Calculated properties

AM05 predicts that the neutral V(Zn) defect (5-fold site) in Sr3YZn4 (space group P4/mmm, no. 123) (relative to the pure elements, supercell of 32 atoms) (remark: doubtful: it includes the strain energy of another functional's geometry) has a defect formation energy of 1.13 eV.
DFT (PBEsol) gives the neutral V(Sr) defect in Sr2Rh4CuSb3 (space group P-4m2, no. 115) (relative to the pure elements, supercell of 30 atoms) (remark: doubtful: it relaxed to a cell whose proportions differ from the given one's by over 8%) a defect formation energy of 3.53 eV.
DFT (r2SCAN) predicts that the neutral V(Zr) defect (8-fold site) in Zr5Ge3O (space group P63/mcm, no. 193) (relative to the pure elements, supercell of 36 atoms) has a defect formation energy of 2.51 eV.
DFT-LDA gives the neutral Rb(Cs) defect in CsRb2Ag3As2 (space group R-3m, no. 166) (relative to the pure elements, supercell of 32 atoms) (remark: doubtful: it includes the strain energy of another functional's geometry) a defect formation energy of 0.26 eV.
DFT (r2SCAN) predicts that the neutral Ta(Nb) defect (next to 4 Nb and 4 Ta) in TaNb2 (space group Cmmm, no. 65) (24-site supercell, μ_Ta at the Ta-rich limit) has a defect formation energy of -0.02 eV.
DFT (PBEsol) gives the neutral V(Ag) defect (next to 10 Ag and 2 Cr) in CrAg8 (space group I4/mmm, no. 139) (27-site supercell, μ_Cr at the Cr-rich limit) a defect formation energy of 1.28 eV.
MACE-MPA-0 (machine-learned potential) predicts that the neutral V(As) defect (4-fold site) in Sr2Pd4GeAs3 (space group P-4m2, no. 115) (relative to the pure elements, supercell of 30 atoms) has a defect formation energy of 1.36 eV.
HSE06+D3(BJ) predicts that the neutral S(In) defect (site 1 of 3) in ordered In0.375Ga0.625Se0.75S0.25 (space group P3m1, no. 156) (relative to the pure elements, supercell of 48 atoms) (remark: doubtful: it includes the strain energy of another functional's geometry) has a defect formation energy of 2.66 eV.
PET-OMAD-S (machine-learned potential) predicts that the neutral Sn(Au) defect in Na2AuSn3 (space group P63/mmc, no. 194) (relative to the pure elements, supercell of 24 atoms) has a defect formation energy of 0.85 eV.
DFT (r2SCAN) predicts that a neutral Mg vacancy in Mg2Pd9In (space group P4/mmm) (24-atom cell, from the pure elements) has a defect formation energy of 3.25 eV.
r2SCAN+rVV10 gives the neutral Ca(Fe) defect in CaFeO2Cl (space group C2/m, no. 12) (relative to the pure elements, supercell of 30 atoms) (remark: not the ground state; doubtful: it includes the strain energy of another functional's geometry) a defect formation energy of -2.36 eV.
BEEF-vdW gives the neutral Pt(Se) defect (site 2 of 3) in Pt3TeS2Se3 (space group P3m1, no. 156) (relative to the pure elements, supercell of 36 atoms) (remark: doubtful: it includes the strain energy of another functional's geometry) a defect formation energy of 0.84 eV.
DFT (r2SCAN) predicts that the neutral Xe(i) defect in CsCdVCl6 (space group P312, no. 149) (relative to the pure elements, supercell of 27 atoms) (remark: doubtful: the cells may be in different spin or electronic states, so their differences needn't come from the stated change) has a defect formation energy of -0.04 eV.
r2SCAN+D3(BJ)-ATM predicts that the neutral Si(Ti) defect (site 1 of 2) in Ti2VSi3 (space group Amm2, no. 38) (relative to the pure elements, supercell of 36 atoms) has a defect formation energy of 0.92 eV.
hybrid DFT (HSE06) gives the neutral v(V) defect (site 2 of 2) in TiV2MoN4 (space group P3m1, no. 156) (relative to the pure elements, supercell of 32 atoms) (remark: doubtful: it includes the strain energy of another functional's geometry) a defect formation energy of 2.01 eV.
DFT (r2SCAN) predicts that a neutral Nb vacancy (site 1 of 3) in Nb5Ge (space group Cmmm) (24-atom cell, Ge-rich) has a defect formation energy of 1.40 eV.